DFT results

Q: What does DD-PBE0 on HSE06 geometries give for the Au(Si)–Ge(Si) center in diamond cubic Si (charge +1, spin 1, about Cs symmetry, nucleus: Si with 4 Si at 2.35 to 2.36 Å, 5.94 Å from the atom with the most spin, mean of 4 alike) (remark: the ground state is unsure; the isotropic part lacks core polarization)?
A: The A_iso(²⁹Si) is -7.97 MHz and the ²⁹Si anisotropic hyperfine parameter b (with A∥ = a + 2b) is -2.25 MHz.

Q: What does DFT-HSE06 give for the Ga(Si)–O(i) center in 4H-SiC (P63mc) (4H polytype, charge 0, spin 1/2, on the quasi-cubic site of Si, about Cs symmetry, nucleus: Si with 4 C at 1.81 to 1.88 Å, 1.81 Å from the atom with the most spin, mean of 2 alike) (remark: the isotropic part lacks core polarization)?
A: The A_iso(²⁹Si) is 32.6 MHz and the ²⁹Si anisotropic hyperfine parameter b (with A∥ = a + 2b) is 0.89 MHz.

Q: What does DD-PBE0 on HSE06 geometries give for a vanadium substitutional on Si in beta-Si3N4 (charge 0, spin 1/2, about Cs symmetry, nucleus: Si with 4 N at 1.71 to 1.74 Å, 3.01 Å from the atom with the most spin) (remark: the isotropic part lacks core polarization)?
A: The A_iso(²⁹Si) is -24.5 MHz and the ²⁹Si anisotropic hyperfine parameter b (with A∥ = a + 2b) is -1.61 MHz.

Task: estimate the DFT-HSE06 result for Si on Zr's site next to Ti on Zr's site in monoclinic ZrO2 (P21/c) (charge +1, spin 1/2, about C1 symmetry, nucleus: Si with 4 O at 1.64 to 1.68 Å, part of the defect, 2.83 Å from the atom with the most spin) (remark: a lower, rearranged state exists; the isotropic part lacks core polarization).
Answer: A_iso(²⁹Si) 19.4 MHz and ²⁹Si anisotropic hyperfine parameter b (with A∥ = a + 2b) 0.68 MHz

Q: What does DD-PBE0 on HSE06 geometries give for B on Si's site next to N on O's site in Si2N2O (Cmc21) (charge +1, spin 1/2, about C1 symmetry, nucleus: Si with 1 O at 1.60 Å and 3 N at 1.70 to 1.81 Å, 2.68 Å from the atom with the most spin) (remark: the isotropic part lacks core polarization)?
A: The A_iso(²⁹Si) is -46.9 MHz and the ²⁹Si anisotropic hyperfine parameter b (with A∥ = a + 2b) is -4.35 MHz.

Task: estimate the r2SCAN on HSE06 geometries result for the F(O)–F(O) center in zircon-type HfSiO4 (charge +1, spin 1/2, about C2 symmetry, nucleus: Si with 2 O at 1.63 Å and 2 F at 1.79 Å, with the most spin) (remark: this charge is never the stable one; the isotropic part lacks core polarization).
Answer: A_iso(²⁹Si) -1367 MHz and ²⁹Si anisotropic hyperfine parameter b (with A∥ = a + 2b) -52.5 MHz

Task: estimate the PBEsol on HSE06 geometries result for the C(O)–Si(Ga) center in β-Ga2O3 (charge 0, spin 1/2, on the Ga site with 4 O at a mean 1.84 Å and the O site with 3 Ga at a mean 1.87 Å, about C1 symmetry, nucleus: Si with 3 O at 1.67 to 1.68 Å and 1 C at 1.77 Å, part of the defect, 1.77 Å from the atom with the most spin) (remark: the isotropic part lacks core polarization).
Answer: A_iso(²⁹Si) 39.7 MHz and ²⁹Si anisotropic hyperfine parameter b (with A∥ = a + 2b) -2.36 MHz

Task: estimate the r2SCAN on HSE06 geometries result for Hf on Ge's site next to Si on Ge's site in α-quartz GeO2 (P3121) (charge +1, spin 1/2, about C1 symmetry, nucleus: Si with 4 O at 1.59 to 1.69 Å, part of the defect, 1.69 Å from the atom with the most spin) (remark: HSE06, which gave the structure, may spread the hole too far; the isotropic part lacks core polarization).
Answer: A_iso(²⁹Si) 26.0 MHz and ²⁹Si anisotropic hyperfine parameter b (with A∥ = a + 2b) 0.46 MHz

Q: What does DD-PBE0 on HSE06 geometries give for Hg on Si's site in zinc-blende SiGe (F-43m) (an ordered alloy, charge -1, spin 1/2, about Cs symmetry, nucleus: Si with 4 Ge at 2.40 Å, 5.97 Å from the atom with the most spin, mean of 2 alike) (remark: sensitive to the k-mesh; the isotropic part lacks core polarization)?
A: The A_iso(²⁹Si) is -8.15 MHz and the ²⁹Si anisotropic hyperfine parameter b (with A∥ = a + 2b) is -2.14 MHz.